First-principles data

formula & space group & system & functional & result \\
\hline
MgAg$_5$Bi$_2$Se$_8$ & I-4m2, No. 119 & distant dopant pair & SG4 & electronic DOS in a window of about ±0.4 eV centered on the Fermi energy 0.528 states/eV per atom \\
Ag$_2$RuBr$_6$ & R-3, No. 148 & atomically thin sheet, layer count 2 & r²SCAN+D3(BJ) & electron work function 6.22 eV \\
IrAu8 & I4/mmm & (110) surface, 6.1 Å film & PET-MAD-S 1.6 (machine-learned potential) & surface formation energy 1.13 J m-2 \\
BaSnS$_3$ & Pm-3m, No. 221 & - & SevenNet-l3i5 (machine-learned potential) & V/N 26.5 A^3/atom \\
Y$_3$GaSe$_4$S$_2$ & P1, No. 1 & - & hybrid DFT (HSE06) & enthalpy of formation -1.84 eV/atom \\
IrZn$_2$Ge & P6$_3$/mmc, No. 194 & (0001) surface, 12.3 Å thin film & rev-vdW-DF2 & electronic DOS in a window of about ±0.2 eV centered on the Fermi energy 0.223 states/eV per atom \\
VWPt₆ & P-6m2 & - & DFT (r2SCAN) & electronic DOS in a window of about ±0.4 eV centered on the Fermi energy 0.777 states/eV per atom \\
ordered Zr$_{0.5}$Ti$_{0.5}$FeIrAl & P-4m2, No. 115 & Zn$_{Fe}$, substitution level 1/8 & DFT (r2SCAN) & cell length a 4.298 Å; lattice parameter c 6.112 Å; mean distance between the dopant and its 14 nearest neighbours 2.833 Å; relative change in volume per atom 1.102 % \\